| Compound | Space group | System | Method | Remark | Result | experiment |
|---|---|---|---|---|---|---|
| Pd3NaO4 | Pm-3n | Cd dopant on a Na site, 1 of 4 replaced | DFT (r2SCAN) | doubtful | density of electronic states g(E) within roughly 0.4 eV on either side of the Fermi level 0.300 states/eV per atom | - |
| beta-gallium(II) sulfide | - | Hg dopant on a Ga site, 6.25% Hg-doped | PBE0 | doubtful | calculated max. energy gap near E_F 1.845 eV; total spin moment m_s of the cell 0.500 μB; largest single-site spin moment (m_max) 0.066 μB | undoped GaS (P63/mmc): band gap 2.5 eV |
| Zn3S2Se | R3m | - | DFT (PBEsol) | - | length of lattice vector a 3.850 Å; c 28.42 Å; mass density 4.631 g/cc; average nearest-neighbor distance 2.338 Å; separation of the closest pair of atoms 2.312 Å | - |
| In2CTe | R3m | Zn dopant on an In site (3-fold site), 7.14% Zn-doped | DFT (PBEsol) | - | length of lattice vector a 3.902 Å; c 21.77 Å; mean dopant-site bond length (CN = 3) 2.147 Å; ΔV/V (per-atom volumes) -1.894 % | - |
| ordered Mg0.5Cd0.5Te | I-42d | - | MACE-MPA-0 (machine-learned potential) | - | mean atomic volume 35.7 A^3/atom | - |
| spinel tricobalt tetrasulfide | - | Ni dopant on a Co site (4-fold site), 16.7% Ni-doped | DFT (PBEsol) | - | density of electronic states g(E) within roughly 0.4 eV on either side of the Fermi level 0.553 states/eV per atom | - |
| SnGeSi2O8 | P1 | - | DFT (r2SCAN) | - | mean atomic volume 16.7 A^3/atom | - |
| MnCs2S2 | Ibam | - | PBEsol+U | - | largest single-site spin moment (m_max) 4.246 μB | - |
| VNbO5(010) surface | Cm | 5.6 Å thick layer | PET-MAD-S 1.6 (machine-learned potential) | - | specific surface energy 0.55 J m⁻² | - |
| AgInS2 | R-3m | (11-20) surface, 7.6 Å film | HSE06@PBE | - | calculated E_g (direct) 3.569 eV | bulk AgInS2 (chalcopyrite, I-42d): band gap 1.9 eV |
| Sr2ZrTiO6 | I4/m | (100) surface, 5.6 Å film | MACE-MPA-0 (machine-learned potential) | - | specific surface energy 0.76 J m⁻² | - |
| ordered Sn0.5Ge0.5(10-10) surface | P6_3/mmc | 10.0 Å thick layer | PET-MAD-S 1.6 (machine-learned potential) | - | specific surface energy 0.48 J m⁻² | - |